Computed values

Task: estimate the r2SCAN result for SrLaAgS2Se [Cmcm].
Answer: mean electron effective mass 1.15 m_e

Q: What does PBEsol give for CdGaAlSe$_{3}$Te [P1]?
A: The mean electron effective mass is 0.15 m_e.

Task: estimate the r2SCAN+rVV10 result for C$_{5}$H$_{6}$N$_{2}$O$_{5}$ [P-1] ((001) biaxial strain, ε$_{∥}$ = +2.4%, ε$_{⊥}$ = 0) (remark: doubtful).
Answer: mean electron effective mass 5.49 m_e

Task: estimate the mTASK result for C$_{8}$H$_{6}$N$_{2}$O$_{2}$Se$_{4}$ [P-1] ((100) biaxial strain, ε$_{∥}$ = +1.6%, ε$_{⊥}$ = 0) (remark: doubtful).
Answer: mean electron effective mass 0.98 m_e